Computed values

Formula  Symmetry  Theory  Electron density-of-states effective mass (HSE06) [m_0]
Be$_3$Sn$_2$P$_4$Se  No. 1  HSE06 with spin-orbit coupling where it matters, at 300 K  0.87